r2SCAN+rVV10 run on tellurantimony (antimony tritelluride), Sb-site K (K_Sb) finished: distance from the K atom to its nearest neighbour, Te (charge -2) = 3.25 Å, displacement of the K atom from the lattice site (charge -2) = 0.06 Å